Calculated properties

Task: estimate the LAK on r2SCAN geometries result for a Zn atom (bonded to 3 O at 1.90 to 1.95 Å) in non-crystalline InGaZnO$_4$ formed by cooling at 270 kelvin per picosecond (defect-free, quenched sample 4) (remark: such values missed their lab check; a learned potential made the glass).
Answer: quadrupole coupling C_Q of ⁶⁷Zn 51.2 MHz

Task: estimate the harmonic transition-state theory on rev-vdW-DF2 result for cyclo[C(CCH$_3$)CCHCHCH](ads) → cyclo[C(CCH$_2$)CCHCHCH](ads) + H(ads) over Si-terminated NiSi$_2$ (111) (remark: this method missed its lab check on barriers).
Answer: log10 of the forward rate constant in s⁻¹ (200 °C) 1.4, log10 of the forward rate constant in s⁻¹ (300 °C) 3.4, log10 of the forward rate constant in s⁻¹ (400 °C) 4.7 and log10 of the backward rate constant in s⁻¹ (300 °C, per site at unit coverages) 6.9

Task: estimate the scalar-relativistic MP2 result for an isolated pair of neutral Be and Ir atoms (lowest electronic state found, relative to the separate atoms) (remark: not checked against measurements; lacks spin-orbit coupling, which matters here).
Answer: interaction energy (1.3 Å apart) 5.694 eV, interaction energy (1.4 Å apart) 1.844 eV and interaction energy (1.5 Å apart) -0.555 eV

Q: What does RPBE//r2SCAN+rVV10 give for the reaction HfCl4 → HfCl3* + Cl* (dissociative adsorption) on pristine MgO(100) surface (1.41 nm² cell) (remark: not checked against measurements)?
A: The adsorption energy before reaction (negative if bound) is -0.81 eV.